Computed values

According to DD-PBE0, BaLuTe2Cl (space group P4/mmm) has a computed smallest direct gap of 2.036 eV.
At the r²SCAN level, CaEu2Al6Ge6 (space group P-31m) ((0001) plane strained biaxially by -1.5%) shows a density of states within about 0.4 eV of the Fermi energy of 0.887 states/eV per atom, a spin polarization around the Fermi energy of 90.54 % and a maximum local spin moment of 6.478 μB.
According to PBEsol0, Bi2Sb2STe5 (space group R3m) has a computed bandgap of 1.26 eV.
At the GGA-PBEsol level, Ni2Rh2Al5Si3 (space group Fmm2) shows a computed bandgap of 0.00 eV.
When SrTiO3 (Pm-3m) is measured, the formation enthalpy is -398.9 kcal/mol. According to LDA, SrTiO3 (space group P4mm) (remark: doubtful) has a formation energy of -3.68 eV/atom.
According to PET-OMAD-S (machine-learned potential), Rb2CdSnTe4 (space group I-42m) (remark: without LO-TO splitting) has a highest optical phonon frequency at Γ of 188 cm⁻¹.
According to DD-r2SCANH, Zr2SOH2Br2 (space group Pm) (+2.4% shear deformation between [100] and [010]) has a threshold energy for strong absorption (10 per micrometer) of 3.998 eV, a spectral reflectance at 589 nm of 18.03 %, a n at 589 nm of 2.476, a k at 589 nm of 0.000, a n at 193 nm of 2.690 and a k at 193 nm of 1.553.
According to HSE06, NaMgBiI6 (space group P312) has a computed bandgap of 3.40 eV.
According to r²SCAN, Mn2MoS2Se4 (space group P3m1) has a net magnetization of 0.67 Bohr magnetons per atom.
At the HSE06 level, Li2CrBr4 (space group C2/m) (lattice fixed to that of Li2CrCl4) shows a mean nearest-neighbour distance of 2.514 angstrom and an average Br-site bond length (first coordination sphere) of 2.611 angstrom.
According to r2SCAN0, C6H18Cr2N12 (space group R-3) has a computed bandgap of 6.07 eV.
According to r²SCAN, K2MnCl4Br2 (space group I4/mmm) (+1.2% uniaxial strain along [001]) has a maximum local spin moment of 3.076 μB.
At the r²SCAN level, Au2CuSn (space group Fm-3m) (at 6 GPa) (remark: without LO-TO splitting) shows a highest optical phonon frequency at Γ of 137 cm⁻¹.
At the r2SCAN+rVV10 level, Ni10SnSiSe4 (space group Cmmm) (-2.4% uniaxial strain parallel to [001]) shows a density of states within about 0.4 eV of the Fermi energy of 0.562 states/eV per atom, a strain-induced change in total energy of 3.692 meV atom⁻¹ and a stress along the uniaxial loading direction (positive for tension) of -3.622 GPa.
At the GGA-PBEsol level, HgMnSeTe (space group P-4m2) (remark: not the ground state) shows a density of states within about 0.2 eV of the Fermi energy of 0.156 states/eV per atom, a spin polarization around the Fermi energy of 3.02 % and a maximum local spin moment of 4.247 μB.
According to HSE06, Cu2Au3Sn (space group Cmmm) has a K0 of 118 GPa.
At the rev-vdW-DF2 level, ZrSe3 (space group Cmcm) (at 2 GPa) shows a density of states within about 0.2 eV of the Fermi energy of 0.273 states/eV per atom.
At the PBEsol+DMFT level, Ta2CrFe (space group P4/mmm) shows a computed bandgap of 0.00 eV.
According to EAM (force field), Ta6W (space group R-3) has a VRH shear modulus G of 77.07 GPa, a Young's modulus (Voigt–Reuss–Hill average) of 205.7 GPa, a C11 of 318.1 GPa, a C12 of 156.2 GPa, a C13 of 145.1 GPa and a C33 of 336.1 GPa.
At the r²SCAN level, CdHg2S2Se (space group Cmc2_1) shows a formation energy of -0.39 eV/atom.
According to GGA-PBEsol, Zr5In2Sn (space group I4/mmm) has a mean atomic volume of 21.4 A^3/atom.
At the GGA-PBEsol level, CoPt2Ge4 (space group C2/m) shows a formation energy of -0.38 eV/atom.
At the r²SCAN level, W3MoO12 (space group Pmmm) ((010) biaxial strain, ε∥ = +1.6%, ε⊥ = 0) (remark: doubtful) shows a me* of 0.26 m₀.
According to r2SCAN+D3(BJ), CaYLi2Sn2 (space group P-3m1) has a density of states within about 0.2 eV of the Fermi energy of 0.419 states/eV per atom.